Computed values

According to r2SCAN+SOC, the MoAl (001) surface (space group Fd-3m) (6.2 Å film) has a WF of 3.96 eV. According to hybrid DFT (HSE06), the Zr2FeSi2 (100) surface (space group P4/mbm) (6.1 Å film) has a WF of 3.46 eV. According to DFT-LDA, a 2D sheet of TaPdTe5 (space group Cmcm) (1 layer) has a WF of 5.05 eV. At the r2SCAN+SOC level, the (001) surface of WSTe (space group F-43m) (15.2 Å film) shows a WF of 4.71 eV. According to DFT (PBEsol), a film with its surfaces parallel to the (100) planes of Mg2Ru2Sn (about 10 Å thick (on the ordered crystal's own axes), with Ag for the outermost Mg) has a WF of 4.44 eV. At the hybrid DFT (HSE06) level, the Mg2Pd (101) surface (space group I4/mcm) (4.2 Å film) (remark: doubtful) shows a WF of 3.59 eV. According to r2SCAN+rVV10, the Ru4RhNi (11-20) surface (space group P3m1) (6.7 Å film) has a WF of 4.56 eV. At the vdW-DF3-opt1 level, the Mg4Zr5 (100) surface (space group I4/mmm) (14.1 Å film) shows a WF of 3.50 eV. At the EV93 level, the Y2Pt6Al (001) surface (space group C2/m) (18.0 Å film) shows a WF of 4.02 eV. At the HISS level, the (001) surface of Sc3PdGe3 (space group C2/m) (12.3 Å film) shows a WF of 3.58 eV. According to hybrid DFT (HSE06), the LaBi2Sb2 (110) surface (space group Cmcm) (8.8 Å film) has a WF of 3.66 eV. According to rev-vdW-DF2, the VPt4Pd2 (110) surface (space group C2/m) (10.5 Å film) has a WF of 5.32 eV. At the DFT (PBEsol) level, the (001) surface of Nb6Mn5Ru (space group Immm) (6.5 Å film) shows a WF of 4.47 eV. At the r2SCAN+SOC level, the hafnium digermanide (0001) surface (space group P6_222) (21.0 Å film) shows a WF of 3.77 eV. At the DFT (r2SCAN) level, the NiCu5 (100) surface (space group C2/m) (11.3 Å film) shows a WF of 4.50 eV. According to vdW-DF3-opt2, the Ti2ZnO (110) surface (space group Cmcm) (8.7 Å film) has a WF of 3.45 eV. At the r2SCAN+D3(BJ)-ATM level, a neutral Ti vacancy in a sheet of Hf2TiSe6 (36-atom cell) shows a WF of 6.30 eV. According to hybrid DFT (HSE06), the YNiZn3 (010) surface (space group P2_1/m) (8.0 Å film) has a WF of 3.67 eV. At the DFT (r2SCAN) level, the IrIn3 (001) surface (space group Cmcm) (8.7 Å film) shows a WF of 3.99 eV. At the r2SCAN+SOC level, the BaPd2Au (11-20) surface (space group R-3m) (6.9 Å film) shows a WF of 3.48 eV. At the hybrid DFT (HSE06) level, the Ag6Al (11-20) surface (space group R-3) (7.6 Å film) (remark: doubtful) shows a WF of 3.99 eV. At the DFT (r2SCAN) level, the ZrTi2WN2 (010) surface (space group Amm2) (3.5 Å film) shows a WF of 3.60 eV. According to rMS-RPBEl, the Nb2Ni7 (001) surface (space group C2/m) (17.6 Å film) has a WF of 4.90 eV. According to DFT (PBEsol), the LaCrSe3 (010) surface (space group Pnma) (5.9 Å film) has a WF of 4.79 eV. At the r2SCAN+SOC level, the Hf2ZrTiN2 (010) surface (space group Amm2) (15.0 Å film) shows a WF of 3.65 eV. According to hybrid DFT (HSE06), a film with its surfaces parallel to the (101) planes of V6Ga2C (about 9 Å thick (on the ordered crystal's own axes), with Ta for the outermost V) has a WF of 3.97 eV. At the DFT (r2SCAN) level, the Pt7Ag5 (001) surface (space group C2/m) (13.7 Å film) shows a WF of 5.29 eV. At the DFT-LDA level, the (100) surface of AuAgIn (space group P4/nmm) (8.9 Å film) (remark: doubtful) shows a WF of 4.44 eV. According to DFT (r2SCAN), the (100) surface of Ti2Al (space group Pnma) (10.2 Å film) has a WF of 3.73 eV. According to hybrid DFT (HSE06), the (110) surface of RhBi4 (space group P4/nbm) (13.3 Å film) has a WF of 3.99 eV. At the DFT-LDA level, the CaAgGe2 (010) surface (space group P2_1/m) (8.5 Å film) shows a WF of 4.20 eV. At the DFT (r2SCAN) level, the Hf3N (11-20) surface (space group P6_322) (5.5 Å film) shows a WF of 3.44 eV.